First-principles data

Si(111) bearing one H on each top Si atom, 7.8 per nm² of these then exchanged for F, one impact of a neutral 50 eV Ar atom, incident at 0° to the surface normal, trajectory 1.72 Å from F (height 1.6 Å above the top) and 1.72 Å from a top-level Si, 0 K slab | r²SCAN+rVV10 on r²SCAN geometries (remark: not checked against measurements; the slab is thin for this impact; one trajectory, not a mean) | lasting energy change (of the relaxed slab holding the Ar and whatever left it, at rest, over the untouched slab and the free projectile) 17.04 eV